- SiH2Cl2(ads) → SiHCl2(ads) + H(ads) on CoSi2(111) (Si termination, Co precoverage 5.4 nm⁻²), 1.12 nm² surface supercell: rev-vdW-DF2 TS Si···H distance (bond cleavage) 2.17 Å, magnitude of the imaginary frequency at the transition state in the rigid-slab approximation 120 cm-1, transition-state net Bader charge of the adsorbate -0.18 e, ZPE(TS) − ZPE(reactant state) -0.02 eV
- TiSi2(111) surface reaction SiH3CH3* → SiH2CH3* + H* (C54 structure, Si-terminated slab, 15.4 at./nm² of preadsorbed F), 1.36 nm² surface supercell: rev-vdW-DF2 (remark: the layer has a lower arrangement that the search missed; the surface itself rearranges; counts from the reactant's rearranged layer; the top may be too high, as its layer is in a higher form than the reactant's; may include a further rebuilding of the surface) TS Si···H distance (bond cleavage) 1.95 Å, magnitude of the imaginary frequency at the transition state in the rigid-slab approximation 203 cm-1, transition-state net Bader charge of the adsorbate -0.07 e, ZPE(TS) − ZPE(reactant state) -0.02 eV
- the reaction SiH2F2* → SiHF2* + H* on Si-terminated ZrSi2(021) (axes c < a < b): rev-vdW-DF2 (remark: DFT didn't follow the whole path) TS Si···H distance (bond cleavage) 1.69 Å, magnitude of the imaginary frequency at the transition state in the rigid-slab approximation 35 cm-1, transition-state net Bader charge of the adsorbate -0.41 e, ZPE(TS) − ZPE(reactant state) -0.03 eV
- Si2H6(ads) → SiH3SiH2(ads) + H(ads) on MoSi2(112) (tetragonal, Si termination, Br precoverage 6.5 nm⁻²), 1.24 nm² surface supercell: rev-vdW-DF2 (remark: the layer has a lower arrangement that the search missed; the surface itself rearranges) TS Si···H distance (bond cleavage) 1.63 Å, magnitude of the imaginary frequency at the transition state in the rigid-slab approximation 96 cm-1, transition-state net Bader charge of the adsorbate 0.01 e, ZPE(TS) − ZPE(reactant state) -0.03 eV